Computed values

| compound | symmetry | system | method | remark | result |
|---|---|---|---|---|---|
| NaTaF6 | Fm-3m | +2% biaxial strain in the (111) plane | HSE06+BSE | - | lowest direct exciton binding energy 4.632 eV; first bright exciton energy E_X 5.267 eV; index of refraction n at a wavelength of 589 nm accounting for electron-hole attraction 1.443 |
| CuPd2Pt3 | No. 164 | P = 3 GPa | PBEsol+DMFT | - | long-time d-shell moment in the paramagnet (maximum over sites) 0.103 μB; highest instantaneous on-site magnetic moment of the d electrons 0.731 μB; ratio of the quasiparticle effective mass to the band mass 1.071 |
| ordered WTe1.75S0.25 | No. 6 | (001) biaxial strain, ε = +0.75% | r2SCAN+D3(BJ) | - | a-axis lattice constant 6.210 Å; b lattice parameter 3.480 Å; c 14.06 Å; mass density 9.076 g/cm3; mean NN distance 2.693 Å; shortest W nearest-neighbour distance 2.514 Å |
| AlB4CrMn2 | No. 47 | - | OFR2 | - | N(E) within ~0.2 eV of E_F 0.564 states/eV per atom |
| CuMgRh6 | No. 12 | - | GGA-PBEsol | - | E_form -0.07 eV atom⁻¹ |
| CrV2WN4 | P-6m2 | +3% uniaxial strain along [0001], other dimensions held | PET-OMat-S (machine-learned potential) | - | strain energy 19.82 meV per atom; σ (uniaxial, tension positive) 22.69 GPa |
| Ag2GeNiSe4 | No. 31 | - | PBEsol+DMFT | - | computed band gap 0.00 eV |
| LaPdSn2 | No. 63 | - | HSE12+SOC | doubtful: the k-mesh, or the interpolation on it, may be too coarse | N(E) within ~0.2 eV of E_F 0.330 states/eV per atom |
| S2Sn3Te | No. 164 | lattice parameters set to Pb3S2Te values | HSE | - | computed band gap 0.18 eV |
| As2BaLi4 | No. 166 | - | r²SCAN | - | cell volume per atom 20.5 Å^3/atom |
| Mo4Ti3 | No. 139 | (001) biaxial strain, ε = -0.8% | MS-PBEl | - | N(E) within ~0.2 eV of E_F 1.010 states/eV per atom |
| C9H6FNO3Te | No. 2 | - | DFT-LDA | - | cell volume per atom 9.9 Å^3/atom |